Formula & Case & Functional & Remark & Quadrupole coupling C_Q of ⁷¹Ga [MHz] & Field-gradient asymmetry η \\
\hline
reduced-density amorphous InGaZnO$_{4}$ (ρ = 5.24 g cm⁻³) & Ga atom (bonded to 4 O at 1.83 to 1.90 Å), quenched, defect-free, sample ID 1 & r2SCAN & such values missed their lab check; a learned potential made the glass & 14.1 & 0.60 \\